With r2SCAN, we obtain for Ruddlesden-Popper NaYTiO₄ (space group No. 57) a r2SCAN high-frequency relative permittivity of 4.03.
With r²SCAN+rVV10, we obtain for Cs3Ho2Cl9 (space group R-3c) a density ρ of 4.02 g cm⁻³ and an energy relative to the most stable decomposition products of -7 meV atom⁻¹.
Calculations on Cd ZIF with 2-H linkers containing N at the 4,5-positions with PBE-D4 yield a density ρ of 0.806 g cm⁻³ and a Di of 13.3 Å.
Calculations on orthorhombic RaPd₃ (space group No. 62) with r2SCAN yield a magnetization M of 0.00 μB/atom.
With r2SCAN, we obtain for Si53Se (space group F-43m) a density ρ of 2.38 g cm⁻³, an energy relative to the most stable decomposition products of 41 meV atom⁻¹, an E_coh of 4.60 eV per atom and a D(EF) of 0.11 per eV per atom.
With PBEsol, we obtain for Ru: the Ru(0001) surface with 2 O and 1 H added, structure 1f3bbc a ΔE vs. initial structure of -0.38 eV.
With PBEsol, we obtain for Si: the Si(001) surface with 1 Cl, 1 Ge and 3 Si added, structure 0b6c22 a ΔE vs. initial structure of -1.48 eV.
Calculations on B20 PdAl with r2SCAN yield a density ρ of 7.70 g cm⁻³, an energy relative to the most stable decomposition products of -92 meV atom⁻¹, an E_coh of 4.77 eV per atom and a D(EF) of 0.25 per eV per atom. Experiment gives PdAl (rhombohedral, R-3) a density of 7.75 g/cm³ (298 K, X-ray density, X-ray diffraction).